Calculated properties

C18H14Br4N2O6 (P-1) was studied in r²SCAN+rVV10 shifted to the HSE06 gap, where its 589 nm refractive index for polarization 50° off the c-axis equals 1.63, its 589 nm refractive index along an indicatrix axis inclined at 6° to b equals 2.00 and its refractive index at 589 nm in a direction 45° from the a axis equals 2.08.
NaH2F3 (Pnma) was studied in r²SCAN shifted to the HSE06 gap, where its refractive index at 589 nm for light polarized along a equals 1.31, its real part of the refractive index for E ∥ b at 589 nm equals 1.26 and its refractive index for 589 nm light polarised parallel to the c-axis equals 1.31.
BeZn3O4 (Pmn21) was studied in r²SCAN shifted to the HSE06 gap, where its refractive index at 589 nm for light polarized along a equals 1.90, its real part of the refractive index for E ∥ b at 589 nm equals 1.90 and its refractive index for 589 nm light polarised parallel to the c-axis equals 1.91.
Within r²SCAN+rVV10 shifted to the HSE06 gap, AlBa2SiP (P21/m) is found to have a refractive index for 589 nm light polarised parallel to the c-axis of 3.13, a RI (589 nm, ⊥ bc plane) of 3.40 and a real part of the refractive index for E ∥ b at 589 nm of 3.94.
ZrRb2F6 (P-3m1) was studied in r²SCAN shifted to the HSE06 gap, where its RI at 589 nm (polarization ⊥ c) equals 1.49 and its refractive index for 589 nm light polarised parallel to the c-axis equals 1.47.
Ti2ThNa3Te6 (C2/m) was studied in r²SCAN+rVV10 shifted to the HSE06 gap, where its refractive index at 589 nm approximately along c* equals 2.85, its refractive index at 589 nm in a direction 31° from the a axis equals 2.97 and its 589 nm refractive index along an indicatrix axis inclined at 31° to b equals 3.32.
Within r²SCAN shifted to the HSE06 gap, Ca2GeS4 (P21) is found to have a real part of the refractive index for E ∥ b at 589 nm of 2.31, a refractive index for 589 nm light polarised parallel to the c-axis of 2.32 and a RI (589 nm, ⊥ bc plane) of 2.35.
Within r²SCAN+rVV10 shifted to the HSE06 gap, HgAgCsS2 (Cmme) is found to have a refractive index at 589 nm for light polarized along a of 2.54, a real part of the refractive index for E ∥ b at 589 nm of 2.50 and a refractive index for 589 nm light polarised parallel to the c-axis of 2.49.
Within r²SCAN+U shifted to the HSE06 gap, CoGeTeO6 (P-31c) is found to have a RI at 589 nm (polarization ⊥ c) of 2.02 and a refractive index for 589 nm light polarised parallel to the c-axis of 1.95.
LiFeSO5H (P21/c) was studied in r²SCAN+U shifted to the HSE06 gap, where its refractive index for 589 nm light polarised parallel to the c-axis equals 1.68, its real part of the refractive index for E ∥ b at 589 nm equals 1.69 and its RI (589 nm, ⊥ bc plane) equals 1.69.
PuSrTl2S4 (P2/m) was studied in r²SCAN+rVV10 shifted to the HSE06 gap, where its 589 nm refractive index for polarization 50° off the c-axis equals 2.83, its real part of the refractive index for E ∥ b at 589 nm equals 2.89 and its refractive index at 589 nm in a direction 32° from the a axis equals 3.25.
AgGeF6 (P-1) was studied in r²SCAN shifted to the HSE06 gap, where its 589 nm refractive index along an indicatrix axis inclined at 60° to b equals 1.49, its 589 nm refractive index along an indicatrix axis inclined at 34° to b equals 1.67 and its 589 nm refractive index for polarization 46° off the c-axis equals 1.69.
PbTl2I2Br2 (I4/mmm) was studied in r²SCAN shifted to the HSE06 gap + SOC, where its RI at 589 nm (polarization ⊥ c) equals 2.44 and its refractive index for 589 nm light polarised parallel to the c-axis equals 3.05.
Within r²SCAN+U+rVV10 shifted to the HSE06 gap, CuFeCl5 (P-1) is found to have a refractive index at 589 nm in a direction 32° from the a axis of 1.97, a 589 nm refractive index along an indicatrix axis inclined at 44° to b of 2.15 and a 589 nm refractive index for polarization 7° off the c-axis of 2.48.
C14H22O2 (P21) was studied in r²SCAN+rVV10 shifted to the HSE06 gap, where its 589 nm refractive index for polarization 35° off the c-axis equals 1.62, its real part of the refractive index for E ∥ b at 589 nm equals 1.63 and its refractive index at 589 nm in a direction 20° from the a axis equals 1.66.
HfRbSe3 (C2/m) was studied in r²SCAN+rVV10 shifted to the HSE06 gap, where its 589 nm refractive index for polarization 48° off the c-axis equals 2.21, its refractive index at 589 nm in a direction 19° from the a axis equals 2.59 and its real part of the refractive index for E ∥ b at 589 nm equals 2.89.
InCuSeS (I212121) was studied in r²SCAN shifted to the HSE06 gap, where its refractive index at 589 nm for light polarized along a equals 3.01, its real part of the refractive index for E ∥ b at 589 nm equals 3.04 and its refractive index for 589 nm light polarised parallel to the c-axis equals 2.95.
CuNa2RbO2 (I4mm) was studied in r²SCAN shifted to the HSE06 gap, where its RI at 589 nm (polarization ⊥ c) equals 1.79 and its refractive index for 589 nm light polarised parallel to the c-axis equals 1.83.
Within r²SCAN+rVV10 shifted to the HSE06 gap, C7H7NO4S (P21/c) is found to have a real part of the refractive index for E ∥ b at 589 nm of 1.67, a 589 nm refractive index for polarization 40° off the c-axis of 1.90 and a refractive index at 589 nm in a direction 39° from the a axis of 1.95.
Bi2Au3K2Fr (R-3m) was studied in r²SCAN shifted to the HSE06 gap + SOC, where its RI at 589 nm (polarization ⊥ c) equals 4.11 and its refractive index for 589 nm light polarised parallel to the c-axis equals 3.86.
Within r²SCAN+U shifted to the HSE06 gap, Mg3V4(PO4)6 (P-1) is found to have a refractive index at 589 nm in a direction 43° from the a axis of 1.74, a 589 nm refractive index for polarization 26° off the c-axis of 1.78 and a 589 nm refractive index along an indicatrix axis inclined at 21° to b of 1.79.
Within r²SCAN+U shifted to the HSE06 gap, WTaCa2O6 (P21/c) is found to have a n(589 nm, E ⊥ ab) of 2.64, a refractive index at 589 nm for light polarized along a of 2.78 and a real part of the refractive index for E ∥ b at 589 nm of 2.82.
PtK2P2 (Cmcm) was studied in r²SCAN+rVV10 shifted to the HSE06 gap, where its refractive index at 589 nm for light polarized along a equals 2.96, its real part of the refractive index for E ∥ b at 589 nm equals 3.48 and its refractive index for 589 nm light polarised parallel to the c-axis equals 3.85.
K2NiCl3F (Immm) was studied in r²SCAN+U shifted to the HSE06 gap, where its refractive index at 589 nm for light polarized along a equals 1.62, its real part of the refractive index for E ∥ b at 589 nm equals 1.72 and its refractive index for 589 nm light polarised parallel to the c-axis equals 1.70.
OsBr2Cl6 (P21/c) was studied in r²SCAN+rVV10 shifted to the HSE06 gap, where its real part of the refractive index for E ∥ b at 589 nm equals 2.41, its refractive index at 589 nm nearly normal to the bc plane equals 2.34 and its 589 nm refractive index for polarization 8° off the c-axis equals 2.76.
RbGd(SO4)2 (P2/c) was studied in r²SCAN shifted to the HSE06 gap, where its 589 nm refractive index for polarization 24° off the c-axis equals 1.56, its real part of the refractive index for E ∥ b at 589 nm equals 1.59 and its refractive index at 589 nm in a direction 18° from the a axis equals 1.60.
PdLi3F6 (R-3) was studied in r²SCAN shifted to the HSE06 gap, where its RI at 589 nm (polarization ⊥ c) equals 1.88 and its refractive index for 589 nm light polarised parallel to the c-axis equals 1.75.
TlRb3S3 (C2/m) was studied in r²SCAN+rVV10 shifted to the HSE06 gap, where its refractive index at 589 nm in a direction 36° from the a axis equals 2.01, its real part of the refractive index for E ∥ b at 589 nm equals 2.16 and its 589 nm refractive index for polarization 46° off the c-axis equals 2.17.
Within r²SCAN+U shifted to the HSE06 gap, CrY3O6 (R-3) is found to have a RI at 589 nm (polarization ⊥ c) of 1.96 and a refractive index for 589 nm light polarised parallel to the c-axis of 1.94.
Within r²SCAN+rVV10 shifted to the HSE06 gap, K7O2Br3 (I4/mmm) is found to have a RI at 589 nm (polarization ⊥ c) of 1.68 and a refractive index for 589 nm light polarised parallel to the c-axis of 1.69.
Within r²SCAN+rVV10 shifted to the HSE06 gap, Ba3As4O (P21/c) is found to have a refractive index at 589 nm approximately along c* of 3.14, a real part of the refractive index for E ∥ b at 589 nm of 3.21 and a refractive index at 589 nm in a direction 3° from the a axis of 4.00.
C4H12N4O7Zn (P-1) was studied in r²SCAN+rVV10 shifted to the HSE06 gap, where its 589 nm refractive index for polarization 45° off the c-axis equals 1.61, its refractive index at 589 nm for light polarized in a second direction, also 45° from c equals 1.62 and its 589 nm refractive index along an indicatrix axis inclined at 31° to b equals 1.69.